According to DFT-PBEsol, MnAg (space group R-3m) (on the lattice of MnCu) has a density of states within about 0.2 eV of the Fermi level of 1.158 states/eV per atom, a mean Fermi velocity of 3.482 10⁵ m/s, a spin polarisation near the Fermi level of 21.64 % and a largest spin moment on one atom of 0.334 μB.
At the PBE+D3 level, AuSbTe₂ (space group R3m) shows a density of states within about 0.2 eV of the Fermi level of 0.602 states/eV per atom.